formula; system; method; remark; result
aqueous SiH(OH)2-SiH3 + H3O⁺ reaction (acid hydrolysis of the Si–Si bond in a cluster model of silicon); plus 3 explicit H2O, etchant conc. 1 M, proceeding associatively on a path other than the lowest found; ωB97M-V/SMD//B3LYP-D4; "this method missed its lab check; probably too high, as the hydronium must stay beside the bond"; Gibbs free energy barrier at 25 °C (largest rise from the reactants or any preceding minimum) 149.6 kJ mol⁻¹
Sn-O bond-breaking reaction in wet etching of Sn silicate by aqueous H3PO4 (cluster model SnF3-OSi(OH)3); 3 additional explicit H₂O, etchant at 1 mol L⁻¹, path starting with binding of the new group at the metal center; LC-ωPBE-D3(BJ)/SMD//B3LYP-D4; "this method missed its lab check; the metal has fewer neighbors than in many solids, so may react far more easily than its film; the metal may hold too few waters; ωB97M-V's barriers on metals are below measured ones; forms with a further bridge, which can be much lower, were left out"; "Gibbs free energy barrier at 25 °C (largest rise from the reactants or any preceding minimum) 65.2 kJ mol⁻¹; log10(k_Eyring/s⁻¹) per bond at 25 °C with 1 mol/L etchant 1.4"
aqueous Hf-O scission with the HF/H3O⁺ pair as the etchant (HfF3-OHf(OH)3 cluster for HfO2); extra explicit H2O: 3, etchant: 1 mol/L, preassociated, pathway: metal binds incoming ligand first; LC-ωPBE-D3(BJ)/SMD//B3LYP-D4; "this method missed its lab check; the metal has fewer neighbors than in many solids, so may react far more easily than its film; the metal may hold too few waters; ωB97M-V's barriers on metals are below measured ones; forms with a further bridge, which can be much lower, were left out"; "Gibbs free energy barrier at 25 °C (largest rise from the reactants or any preceding minimum) 48.1 kJ mol⁻¹; log10 of the reaction rate per bond in 1/s from the Eyring equation at 25 °C with the preassociated etchant complex at 1 M 4.4"
the aqueous cleavage of the Si-Si bond of SiH(OH)-Si on an edge of a ten-atom cage cut from silicon and capped with H, as on a (100) face (a cluster model of silicon) by HF with H3O⁺; 3 further explicit waters, etchant at 1 mol/L, its parts already together, a second alternative to the lowest path found, direct path with no adduct; ωB97M-V/C-PCM//B3LYP-D4; this method missed its lab check; Gibbs free energy barrier at 25 °C (largest rise from the reactants or any preceding minimum) 123.9 kJ mol⁻¹
Si-Si bond of the SiGe cluster model SiF3-Si(SiH3)(GeH3)2 undergoing oxidation by HO2⁻ in aqueous solution; extra explicit H2O: 3, etchant: 1 mol/L, reaction type: multistep oxidation; ωB97M-V/C-PCM//B3LYP-D4; this method missed its lab check; "Gibbs free energy barrier at 25 °C (largest rise from the reactants or any preceding minimum) 37.1 kJ mol⁻¹; log10(k_Eyring/s⁻¹) per bond at 25 °C with 1 mol/L etchant 6.3"
aqueous cleavage of the Zn-O bond of Zn(OH)(H2O)2-OSn(OH)3 (a cluster model of an oxide of In, Ga, Zn or Sn, such as IGZO or ITO) by water; +3 explicit H2O, pure H2O, hydrolysis; LC-ωPBE-D3(BJ)/SMD//B3LYP-D4; "this method missed its lab check; the metal has fewer neighbors than in many solids, so may react far more easily than its film; the metal may hold too few waters; ωB97M-V's barriers on metals are below measured ones; forms with a further bridge, which can be much lower, were left out"; "Gibbs free energy barrier at 25 °C (largest rise from the reactants or any preceding minimum) 34.2 kJ mol⁻¹; lg(k/s⁻¹) per bond from Eyring theory in pure H2O at 25 °C 6.8"
Al–P bond cleavage in AlCl2(H2O)-PH2 (a cluster model of AlP) by HCl in aqueous solution; extra explicit H2O: 3, etchant: 1 mol/L, preassociated, pathway: metal binds incoming ligand first; DLPNO-CCSD(T)/CBS//B3LYP-D4 plus ωB97M-V/SMD solvation; "this method missed its lab check; the metal has fewer neighbors than in many solids, so may react far more easily than its film; the metal may hold too few waters; ωB97M-V's barriers on metals are below measured ones"; "Gibbs free energy barrier at 25 °C (largest rise from the reactants or any preceding minimum) 51.5 kJ mol⁻¹; log10 of the reaction rate per bond in 1/s from the Eyring equation at 25 °C with the preassociated etchant complex at 1 M 3.8"
the aqueous cleavage of the Si-O bond of Si(OH)2F-OSiH3 (a cluster model of SiO2) by water; 2 further explicit waters, in pure water, associative path; LC-ωPBE-D3(BJ)/SMD//B3LYP-D4; this method missed its lab check; "Gibbs free energy barrier at 25 °C (largest rise from the reactants or any preceding minimum) 61.3 kJ mol⁻¹; lg(k/s⁻¹) per bond from Eyring theory in pure H2O at 25 °C 2.1"
the aqueous cleavage of the Zr-O bond of Zr(OH)3-OZr(OH)3 (a cluster model of ZrO2) by acetic acid; 3 further explicit waters, etchant at 1 mol/L, a path on which the metal first binds the new group; r²SCAN-D4/SMD//B3LYP-D4; "this method missed its lab check; the metal has fewer neighbors than in many solids, so may react far more easily than its film; the metal may hold too few waters; ωB97M-V's barriers on metals are below measured ones; forms with a further bridge, which can be much lower, were left out"; "Gibbs free energy barrier at 25 °C (largest rise from the reactants or any preceding minimum) 43.1 kJ mol⁻¹; log10(k_Eyring/s⁻¹) per bond at 25 °C with 1 mol/L etchant 5.2"
the aqueous cleavage of the In-O bond of In(OH)2(H2O)-OZn(OH)(H2O)2 (a cluster model of an oxide of In, Ga, Zn or Sn, such as IGZO or ITO) by HF; 3 further explicit waters, etchant at 1 mol/L, an alternative to the lowest path found, a path on which the metal first binds the new group; LC-ωPBE-D3(BJ)/SMD//B3LYP-D4; "this method missed its lab check; the metal has fewer neighbors than in many solids, so may react far more easily than its film; the metal may hold too few waters; ωB97M-V's barriers on metals are below measured ones; forms with a further bridge, which can be much lower, were left out"; Gibbs free energy barrier at 25 °C (largest rise from the reactants or any preceding minimum) 36.7 kJ mol⁻¹
attack of aqueous HF2⁻ that breaks the Si–Si bond of the Si cluster model SiH3-SiH3; 1 M etchant plus 2 more explicit water molecules, associative channel, second alternative to the lowest channel identified; ωB97M-V/C-PCM//B3LYP-D4; this method missed its lab check; Gibbs free energy barrier at 25 °C (largest rise from the reactants or any preceding minimum) 90.6 kJ mol⁻¹
attack by H2O2, with retention of its O–O bond, that ruptures the Ti–O bond of a Ti(OH)3-OTi(OH)3 cluster representing TiO2 in aqueous medium; 3 additional explicit water molecules, 1 M etchant, alternative to the lowest pathway found, incoming group binds to the metal first; ωB97M-V/SMD//B3LYP-D4; "this method missed its lab check; the metal has fewer neighbors than in many solids, so may react far more easily than its film; the metal may hold too few waters; ωB97M-V's barriers on metals are below measured ones; forms with a further bridge, which can be much lower, were left out"; Gibbs free energy barrier at 25 °C (largest rise from the reactants or any preceding minimum) 50.7 kJ mol⁻¹
the aqueous oxidation of the Al-P bond of Al(OH)2(H2O)-PH2 (a cluster model of AlP) by Br2; 3 further explicit waters, etchant at 1 mol/L, multistep oxidation; PBE0-D3(BJ)/SMD//B3LYP-D4; "this method missed its lab check; rough, as its top isn't a saddle; the metal has fewer neighbors than in many solids, so may react far more easily than its film; the metal may hold too few waters; ωB97M-V's barriers on metals are below measured ones"; "Gibbs free energy barrier at 25 °C (largest rise from the reactants or any preceding minimum) 0.0 kJ mol⁻¹; log10(k_Eyring/s⁻¹) per bond at 25 °C with 1 mol/L etchant 12.8"
Si–O bond cleavage in Si(OSiH3)3-OSiH3 (SiO2 cluster model) by HF2⁻ and NH4⁺ in aqueous solution; 3 more waters included explicitly, 1 mol dm⁻³ etchant with its components already associated, proceeds associatively, not by the lowest path found; ωB97M-V/C-PCM//B3LYP-D4; this method missed its lab check; Gibbs free energy barrier at 25 °C (largest rise from the reactants or any preceding minimum) 70.6 kJ mol⁻¹
silicon nitride wet-etch step in which aqueous H3O⁺ breaks the Si-N bond of the model cluster SiF3-N(SiH3)2 by acid hydrolysis; associative attack at 1 molar etchant, with 2 more water molecules included explicitly; r²SCAN-D4/SMD//B3LYP-D4; "this method missed its lab check; ωB97M-V's Si-N barriers are far below those from measured etch rates"; "Gibbs free energy barrier at 25 °C (largest rise from the reactants or any preceding minimum) 68.7 kJ mol⁻¹; log10(k_Eyring/s⁻¹) per bond at 25 °C with 1 mol/L etchant 0.8"
splitting of Si(CH3)(OH)2–OSi(OH)3 (a cluster mimicking low-k organosilica) at the Si–O bond by H2PO4⁻ under aqueous conditions; associative attack at 1 molar etchant, with 3 more water molecules included explicitly; LC-ωPBE-D3(BJ)/SMD//B3LYP-D4; this method missed its lab check; "Gibbs free energy barrier at 25 °C (largest rise from the reactants or any preceding minimum) 79.1 kJ mol⁻¹; log10(k_Eyring/s⁻¹) per bond at 25 °C with 1 mol/L etchant -1.1"
Si-O bond breaking by aqueous HF/HCl etchant in the Si(CH3)2(OH)-OSi(OH)3 cluster model of low-k carbon-doped oxide; 3 extra explicit H2O, [preassociated etchant] = 1 M, associative mechanism; ωB97M-V/SMD//B3LYP-D4; this method missed its lab check; "Gibbs free energy barrier at 25 °C (largest rise from the reactants or any preceding minimum) 53.5 kJ mol⁻¹; log10 of the reaction rate per bond in 1/s from the Eyring equation at 25 °C with the preassociated etchant complex at 1 M 3.4"
the aqueous cleavage of the Ge-O bond of Ge(OH)3-OSiH3 (a cluster model of SiGe's oxide) by water; 1 further explicit water, in pure water, an alternative to the lowest path found, associative path; LC-ωPBE-D3(BJ)/SMD//B3LYP-D4; this method missed its lab check; Gibbs free energy barrier at 25 °C (largest rise from the reactants or any preceding minimum) 83.1 kJ mol⁻¹
aqueous cleavage of the In-O bond of In(OH)2(H2O)-OZn(OH)(H2O)2 (a cluster model of an oxide of In, Ga, Zn or Sn, such as IGZO or ITO) by acid hydrolysis with H3O⁺; hydrolytic pathway, 1 M etchant, 3 added explicit waters; LC-ωPBE-D3(BJ)/SMD//B3LYP-D4; "this method missed its lab check; the metal has fewer neighbors than in many solids, so may react far more easily than its film; the metal may hold too few waters; ωB97M-V's barriers on metals are below measured ones; forms with a further bridge, which can be much lower, were left out"; "Gibbs free energy barrier at 25 °C (largest rise from the reactants or any preceding minimum) 33.7 kJ mol⁻¹; log10(k_Eyring/s⁻¹) per bond at 25 °C with 1 mol/L etchant 6.9"
NH3-aided B-O hydrolysis step in the aqueous etching of borosilicate glass (cluster model BF2-OSi(OH)3); associative attack at 1 molar etchant, with 3 more water molecules included explicitly; PBE0-D3(BJ)/SMD//B3LYP-D4; "this method missed its lab check; rough, as its top isn't a saddle"; "Gibbs free energy barrier at 25 °C (largest rise from the reactants or any preceding minimum) 80.3 kJ mol⁻¹; log10(k_Eyring/s⁻¹) per bond at 25 °C with 1 mol/L etchant -1.3"
Si–N bond rupture upon H3PO4 attack on the silicon nitride model compound SiF3-N(SiH3)2 in aqueous media; associative attack at 1 molar etchant, with 6 more water molecules included explicitly; ωB97M-V/C-PCM//B3LYP-D4; "this method missed its lab check; ωB97M-V's Si-N barriers are far below those from measured etch rates"; "Gibbs free energy barrier at 25 °C (largest rise from the reactants or any preceding minimum) 50.8 kJ mol⁻¹; log10(k_Eyring/s⁻¹) per bond at 25 °C with 1 mol/L etchant 3.9"
scission of the Si-N bond of Si(OH)3-NH2 (a Si3N4 model cluster) by HF2⁻ in aqueous solution; +1 explicit H₂O, etchant 1 mol/L, alternative associative pathway (not the lowest-barrier one found); DLPNO-CCSD(T)/CBS//B3LYP-D4 plus ωB97M-V/SMD solvation; "this method missed its lab check; with so few waters the barrier may be far off; ωB97M-V's Si-N barriers are far below those from measured etch rates"; Gibbs free energy barrier at 25 °C (largest rise from the reactants or any preceding minimum) 56.9 kJ mol⁻¹
the aqueous cleavage of the Si-O bond of Si(CH2CH2CF3)(OH)2-OSiH3 (a cluster model of a low-k film or a silane's monolayer) by acid hydrolysis with H3O⁺; 3 further explicit waters, etchant at 1 mol/L, associative path; PBE0-D3(BJ)/SMD//B3LYP-D4; "this method missed its lab check; probably too high, as the hydronium must stay beside the bond"; "Gibbs free energy barrier at 25 °C (largest rise from the reactants or any preceding minimum) 96.3 kJ mol⁻¹; log10(k_Eyring/s⁻¹) per bond at 25 °C with 1 mol/L etchant -4.1"
aqueous cleavage of the Si-O bond of Si(OSiH3)2(O⁻)-OSiH3 (a cluster model of SiO2 in an alkali) by acid hydrolysis with H3O⁺; associative attack at 1 molar etchant, with 3 more water molecules included explicitly; r²SCAN-D4/SMD//B3LYP-D4; this method missed its lab check; "Gibbs free energy barrier at 25 °C (largest rise from the reactants or any preceding minimum) 59.2 kJ mol⁻¹; log10(k_Eyring/s⁻¹) per bond at 25 °C with 1 mol/L etchant 2.4"
H2O2/HF oxidation of the Si-H bond in the SiGe cluster model SiH2(GeH3)-H, in water; 3 additional explicit waters, 1 M preassociated etchant, alternative (not the lowest) path, one-step oxidation; ωB97M-V/C-PCM//B3LYP-D4; "this method missed its lab check; probably too high, as this functional overestimates saddles with a long O-O bond"; Gibbs free energy barrier at 25 °C (largest rise from the reactants or any preceding minimum) 172.6 kJ mol⁻¹
HCl-assisted H2O2 oxidation of the Si–H bond in Si(SiH3)F2-H in water (Si cluster model); stepwise oxidation mechanism, with 3 additional explicit waters, etchant as a preformed complex at 1 M; ωB97M-V/C-PCM//B3LYP-D4; this method missed its lab check; "Gibbs free energy barrier at 25 °C (largest rise from the reactants or any preceding minimum) 109.7 kJ mol⁻¹; log10 of the reaction rate per bond in 1/s from the Eyring equation at 25 °C with the preassociated etchant complex at 1 M -6.4"
breaking of the Si–H bond in SiH(OH)2-H by aqueous HF2⁻; associative attack at 1 molar etchant, with 3 more water molecules included explicitly; ωB97M-V/C-PCM//B3LYP-D4; this method missed its lab check; "Gibbs free energy barrier at 25 °C (largest rise from the reactants or any preceding minimum) 52.5 kJ mol⁻¹; log10(k_Eyring/s⁻¹) per bond at 25 °C with 1 mol/L etchant 3.6"
attack by H2O2, with retention of its O–O bond, that ruptures the Al–O bond of an AlCl2(H2O)-OAl(OH)2(H2O) cluster representing Al2O3 in aqueous medium; 3 additional explicit water molecules, 1 M etchant, alternative to the lowest pathway found, incoming group binds to the metal first; r²SCAN-D4/SMD//B3LYP-D4; "this method missed its lab check; the metal has fewer neighbors than in many solids, so may react far more easily than its film; the metal may hold too few waters; ωB97M-V's barriers on metals are below measured ones; forms with a further bridge, which can be much lower, were left out"; Gibbs free energy barrier at 25 °C (largest rise from the reactants or any preceding minimum) 52.1 kJ mol⁻¹
reaction of the F⁻ anion with ScCl2(H2O)–OSc(OH)2(H2O) (model compound for Sc2O3) that cleaves the Sc–O linkage in water; 3 additional explicit H₂O, etchant at 1 mol L⁻¹, path starting with binding of the new group at the metal center; ωB97M-V/C-PCM//B3LYP-D4; "this method missed its lab check; another path, with a much lower barrier, may be taken instead; the metal has fewer neighbors than in many solids, so may react far more easily than its film; the metal may hold too few waters; ωB97M-V's barriers on metals are below measured ones; forms with a further bridge, which can be much lower, were left out"; "Gibbs free energy barrier at 25 °C (largest rise from the reactants or any preceding minimum) 58.6 kJ mol⁻¹; log10(k_Eyring/s⁻¹) per bond at 25 °C with 1 mol/L etchant 2.5"
the aqueous cleavage of the Hf-O bond of Hf(OH)3-OHf(OH)3 (a cluster model of HfO2) by HF; no further explicit waters, etchant at 1 mol/L, a path on which the metal first binds the new group; ωB97M-V/C-PCM//B3LYP-D4; "this method missed its lab check; the metal has fewer neighbors than in many solids, so may react far more easily than its film; the metal may hold too few waters; ωB97M-V's barriers on metals are below measured ones; forms with a further bridge, which can be much lower, were left out"; "Gibbs free energy barrier at 25 °C (largest rise from the reactants or any preceding minimum) 92.7 kJ mol⁻¹; log10(k_Eyring/s⁻¹) per bond at 25 °C with 1 mol/L etchant -3.5"
germanium Ge-Ge bond oxidation (aqueous, oxidizer H2O2, cluster model GeH2(GeH3)-GeH3); oxidation by a one-step mechanism, 1 mol dm⁻³ etchant, 2 explicit water molecules added; LC-ωPBE-D3(BJ)/SMD//B3LYP-D4; "this method missed its lab check; ωB97M-V's barriers for Ge and SiGe are far above those from measured etch rates"; "Gibbs free energy barrier at 25 °C (largest rise from the reactants or any preceding minimum) 189.7 kJ mol⁻¹; log10(k_Eyring/s⁻¹) per bond at 25 °C with 1 mol/L etchant -20.4"
breaking of the Si-N bond by F⁻(aq) in silicon nitride modeled as the cluster SiF3-N(SiH3)2; associative attack at 1 molar etchant, with 2 more water molecules included explicitly; PBE0-D3(BJ)/SMD//B3LYP-D4; "this method missed its lab check; ωB97M-V's Si-N barriers are far below those from measured etch rates"; "Gibbs free energy barrier at 25 °C (largest rise from the reactants or any preceding minimum) 51.3 kJ mol⁻¹; log10(k_Eyring/s⁻¹) per bond at 25 °C with 1 mol/L etchant 3.8"